Within HSE06, ordered In<sub>0.875</sub>Al<sub>0.125</sub>As<sub>0.375</sub>Sb<sub>0.625</sub> (space group P3m1) is found to have a calculated gap between filled and empty levels of 0.000 eV.